Computed values

When Ge2Sb2Se2Te3 in Cm (-1.2% biaxial strain in the (001) plane) is calculated with DFT (PBEsol), the elastic strain energy is 2.991 meV/atom and the mean in-plane stress (negative in compression) is -1.368 GPa.